rev-vdW-DF2 run on Ir(hfac)(CO)2 adsorbed on Ir(211) precovered with 7.7 CO per nm², 1.82 nm² cell, hfac: hexafluoroacetylacetonate (remark: it may split as it lands) finished: Ir-O bond length within the adsorbate = 2.12 Å, longest C-F bond length within the adsorbate = 1.36 Å
G₀W₀@r²SCAN + r²SCAN+rVV10 relaxation energies run on zinc-blende GaSb [F4̄3m, No. 216], substitutional K on the Ga site (K_{Ga}) (remark: an unsure finite-size correction; spin-orbit coupling matters here, and is left out; a charge may not be stable; not converged with the cell's size; not checked against measurements) finished: transition level above valence band (0/-1) = 0.48 eV, transition level above valence band (-1/-2) = 0.41 eV
RPBE//r²SCAN+rVV10 run on initially bare NbN(100), after replacing 1.3 N per nm² by 3 F each, 0.78 nm² cell finished: work function = 4.86 eV, change in work function from the unmodified surface = 1.86 eV
HSE run on 4H-SiC [P63mc], vacancy of Si next to interstitial H, in its lowest form at each charge (remark: the spin is unsure; not checked against measurements) finished: lowest principal value of the elastic dipole (positive if it expands the crystal) (charge -1, Fermi level at the valence band top) = 1.6 eV, middle principal value of the elastic dipole (positive if it expands the crystal) (charge -1, Fermi level at the valence band top) = 1.6 eV, highest principal value of the elastic dipole (positive if it expands the crystal) (charge -1, Fermi level at the valence band top) = 9.7 eV
r²SCAN run on HfB₂ [P6/mmm, No. 191], substitutional Si on the Hf site (Si_{Hf}), chemical potentials bounded by the elemental phases or spontaneous vacancy formation, competing compounds not considered (remark: not checked against measurements; may not be converged with the cell's size) finished: solution energy (Hf-rich, Si from bulk Si) = 6.59 eV, solution energy (B-rich, Si from bulk Si) = 3.38 eV
HSE06 on r²SCAN geometries run on amorphous In-Ga mixed oxide with a molar In-to-Ga ratio of 1:5, Ga atom (bonded to 5 O at 1.89 to 1.97 Å), quenched structure 4, no defects (remark: such values missed their lab check; a learned potential made the glass) finished: quadrupole coupling C_Q of ⁷¹Ga = 20.3 MHz
HSE06 on r²SCAN+rVV10 geometries run on La,Nb-codoped polar orthorhombic HfO₂ (Pca2₁) with 6.25% La and 6.25% Nb on the cation sites, lattice-matched to the polar phase's (001) plane under +2% biaxial strain, own minimum-energy orientation, cation disorder from a single Hf₂₈La₂Nb₂O₆₄ SQS (remark: not checked against measurements) finished: calculated band gap (counting any defect levels) = 4.63 eV
binary-encounter-Bethe (BEB) theory on G0W0 levels//ωB97X-D3(BJ) run on gaseous AlHCl2, name: dichlorohydridoaluminium (remark: not checked against measurements) finished: electron energy at the peak of the ionization cross section = 65 eV
r²SCAN+rVV10 with PBEsol's Born charges and ε∞ run on perovskite BaTiO3 with 1 Zn for Ti and 2 La for Ba in 8 formula units, lowest arrangement found, stress-free, space group Cm, pseudocubic axes a ≤ b ≤ c, single domain at 0 K and fixed strain (remark: this method missed its lab check; the cell is polar, so this may be a frozen ferroelectric's response) finished: mean static permittivity = 126, static permittivity along a = 275, static permittivity along b = 51.7, static permittivity along c = 51.7
BEEF-vdW on rescaled rev-vdW-DF2 geometries run on outward migration of chlorine at the Ni/Si-terminated (111) surface of NiSi, axes b < a < c, 1.3 Cl atoms/nm², from its most stable site 2.15 to 4.3 Å deep to that on the surface (remark: not checked against measurements; a whole plane shifted sideways, so it may depend on the slab's size; metastable, as a structure with a displaced host atom lies over 1 eV lower; the saddle leads to a state with a displaced host atom) finished: overall barrier (without zero-point energy) = 0.00 eV
PBEsol ΔSCF on r²SCAN+rVV10 geometries run on CoSi₂(111) (bare, Si-Co-Si termination), C atom (in CH3; bonded to 3 H, and to Si and Co of the surface) of reacted InMe3 (split into CH3In (on Co and Si), CH3 (on Co and Si) and CH3 (on Si)), adsorption density 0.91 nm⁻² (remark: its lab check passed, but had no case like this; other products may be lower) finished: core-level C 1s binding energy (from the Fermi level, calibrated to one measured line) = 283.98 eV
one-shot HSE06 on r²SCAN+rVV10 orbitals and geometries run on (101̄0) slab in vacuum with 6 cation layers cleaved from bulk wurtzite ZnO (space group P6_3mc), 2×1 cell, bare, 1 Be_Zn per 34 Å² cell, dopants in the middle layers (remark: not checked against measurements) finished: solution energy (taking up wurtzite BeO and giving off wurtzite ZnO) = 0.535 eV per Be
r²SCAN+rVV10 run on one P atom on free-standing monolayer 1H-MoS2 with O in place of one S of the upper face, at the transition state for passing through (remark: bonds of the sheet break open) finished: height above the sheet's mid-plane = 0.42 Å, Bader charge of P = 0.32 e, magnetic moment in the PAW sphere of P = 0.01 μB, shortest distance from the guest P to the sheet's S = 2.03 Å, shortest distance from the guest P to the sheet's Mo = 2.23 Å, largest displacement of an atom of the sheet = 0.92 Å
HSE run on interstitial H near the Al₂O₃/In-terminated InP(001) interface, 0.3 Å into the InP from interface 2, the lower cation-terminated (001) face of InP against Al2O3, bonded to 1 O at charge +1, bonded to 1 O at charge -1 (remark: one site in one model; the H stays a proton, with its electrons on the stack's own atoms; this method missed its lab check) finished: isotropic In-115 hyperfine coupling of the atom with the most spin (charge state 0) = 6487.8 MHz
vdW-DF2 run on Zr(NEtMe)4 adsorbed on bare TiN(111), ending in Ti, molecularly adsorbed at 0.68 per nm² (remark: the same calculation in r2SCAN+rVV10 missed its lab check; at best metastable, as a reacted form is lower in r2SCAN+rVV10) finished: adsorption energy (negative if bound) = -2.08 eV
rev-vdW-DF2 run on bare Cu(100), ordered monolayer of C6H6O (R-OH → RO* + ½ H2, R = phenyl), 3.94 molecules per nm², 2 per cell (remark: this kind of calculation missed its lab check; such tilts were far too large) finished: mean tilt of the tails from the surface normal = 40.5 degrees